Simulation summary

Rb$_2$CrCl$_4$ in I4/mmm, (100)-oriented surface, 9.9 Å film; r2SCAN+rVV10; electronic density of states near the Fermi level (within about 0.2 eV): 0.133 states/eV per atom; electron spin polarization in an energy window around E$_F$: 100 %; maximum spin magnetic moment on a single atom: 3.877 Bohr magnetons
RbLiHgF$_6$ in P312, (11$\bar{2}$0)-oriented surface, 5.4 Å film; HSE06; calculated band-gap energy: 1.59 eV
infinite-layer SrCuO$_2$, Al$_{\mathrm{Cu}}$ center, 25% Al; r2SCAN; unit cell dimension a: 3.937 angstrom; c: 3.418 angstrom; doped-site bond distance d$_{avg}$, averaged over the 4 nearest neighbours: 1.833 angstrom; ΔV/V (per-atom volumes): 0.665 %
TiSnPtSe$_6$ in P312; r2SCAN+rVV10; unit cell dimension a: 6.396 angstrom; c: 6.153 angstrom; density: 6.365 g/cm3; mean nearest-neighbor separation: 2.550 angstrom; average spacing between neighboring layers: 6.153 angstrom
AlBP$_2$ in Pmn2$_1$, (100)-oriented surface, 8.6 Å film; PBEsol; surface energy γ: 0.69 J/m²
ScI$_3$, Lu$_{\mathrm{Sc}}$ center in a sheet, 1 in 8; HSE06; VBM depth below vacuum: 6.99 eV
LaPtAuAl2 in P4/nmm, (100) surface, 4.4 Å film; HSE06 (remark: doubtful: it includes the strain energy of another functional's geometry); surface energy γ: 1.20 J/m²
LiO in P$\bar{6}$m2, (11$\bar{2}$0)-oriented surface, 4.7 Å film; HSE06; VBM depth below vacuum: 4.75 eV
Na$_2$Li$_2$MgZnTe$_4$ in Cm; LDA (remark: doubtful: it includes the strain energy of another functional's geometry); formation energy from the elements: -0.84 eV/atom
PdNiCuSn in I-4m2; vdW-DF3-opt2; electronic density of states near the Fermi level (within about 0.4 eV): 0.449 states/eV per atom
MgHfZn in P4/nmm; PBEsol; min. optical phonon freq. at Γ (imag. as negative): 88.22 1/cm
Y3NiAl3Ge2 in P-62m, (10-10) surface, 11.9 Å film; vdW-DF; electronic density of states near the Fermi level (within about 0.2 eV): 0.360 states/eV per atom
Al$_2$InGa$_3$As$_2$Sb$_4$ in C2; HSE12s; average volume per atom: 22.3 Å^3/atom
Mo$_4$GaTe$_4$S$_4$ in I$\bar{4}$m2, Cl$_{\mathrm{S}}$ center, 1 in 8; r2SCAN; electron spin polarization in an energy window around E$_F$: -11.51 %; net spin magnetic moment per cell: 0.997 Bohr magnetons; maximum spin magnetic moment on a single atom: 0.227 Bohr magnetons
Au$_4$Cu$_4$Ge in I4/mmm; r2SCAN; electronic density of states near the Fermi level (within about 0.2 eV): 0.287 states/eV per atom
Ca$_2$Pd$_3$AuSi$_4$ in P$\bar{4}$m2, neutral V$_{\mathrm{Pd}}$ center (site 1 of 3), 40-atom cell; r2SCAN; mean outward displacement of first-shell atoms from the defect site: -0.045 angstrom; largest host-atom relaxation distance: 0.059 angstrom
MnCo$_2$Sn in P4/mmm; PBEsol+DMFT; highest long-lived on-site d-electron moment in the paramagnetic (PM) phase: 3.599 Bohr magnetons; highest instantaneous on-site magnetic moment of the d electrons: 3.739 Bohr magnetons
Pt4Cu3Al3 in P3m1; r2SCAN; formation energy from the elements: -0.58 eV/atom
MgZn$_6$O$_7$ in R3m; r2SCAN+D3(BJ)-ATM; average electronic part of the relative permittivity: 4.143; n$_{avg}$ (long-wavelength limit, mean over directions): 2.035
Ca$_2$ZrSnN$_4$ in P2/m, neutral Ca$_{\mathrm{i}}$ center, 32-atom cell, from the pure elements; HSE06 (remark: doubtful: it includes the strain energy of another functional's geometry); formation energy E$_f$: 7.07 eV
MgZr$_2$Au$_3$ in P4/mmm; PBEsol; average volume per atom: 18.4 Å^3/atom
InSiS$_3$ in P$\bar{3}$1m, sheet, 2 layers; HSE06+D3; cleavage energy E$_{cl}$: 0.21 J/m²
CsKS in P4/nmm, (100)-oriented surface, 12.6 Å film; r2SCAN; calculated band-gap energy: 2.18 eV
MnHgC$_4$N$_4$Se$_4$ in P1; AK13; maximum spin magnetic moment on a single atom: 4.500 Bohr magnetons
RuCo$_3$ in P$\bar{6}$m2, (11$\bar{2}$0)-oriented surface, 6.4 Å film; r2SCAN; work function: 4.49 eV
tetragonal SrHfO$_3$, Ir$_{\mathrm{Sr}}$ center, 1 in 6; r2SCAN; substitution energy E$_{sub}$: 10.68 eV
CaMoO$_3$ in Pnma, Sb$_{\mathrm{Ca}}$ center, 12.5% Sb; r2SCAN+SOC; electronic density of states near the Fermi level (within about 0.4 eV): 0.505 states/eV per atom
Hf3Zr2CN4 in R3m, neutral Hf vacancy (site 3 of 3), 30-atom cell, from the pure elements; r2SCAN; formation energy E$_f$: 2.55 eV
TlGe3SbTe5 in Cm, Bi substituting for Te (site 3 of 5), 1 in 15; HSE06; calculated maximum bandgap in the neighbourhood of the Fermi energy: 0.480 eV; calculated energy gap between occupied and unoccupied states: 0.000 eV
Pb₄SSe₂Te in P2₁/m; GFN1-xTB (tight binding); average volume per atom: 26.1 Å^3/atom
MgLa$_2$MoO$_6$ in R$\bar{3}$, Hf$_{\mathrm{La}}$ center, 1 in 6; PBEsol; electronic density of states near the Fermi level (within about 0.4 eV): 0.287 states/eV per atom; electron spin polarization in an energy window around E$_F$: 94.61 %; net spin magnetic moment per cell: 7 Bohr magnetons; maximum spin magnetic moment on a single atom: 1.692 Bohr magnetons
Mn$_2$CoGe in F$\bar{4}$3m, Rh$_{\mathrm{Co}}$ center, 1 in 8; r2SCAN (remark: doubtful: the run may have ended in a false, metastable or unconverged electronic or spin state); electronic density of states near the Fermi level (within about 0.4 eV): 0.522 states/eV per atom; electron spin polarization in an energy window around E$_F$: -4.95 %; net spin magnetic moment per cell: 55.97 Bohr magnetons; maximum spin magnetic moment on a single atom: 3.741 Bohr magnetons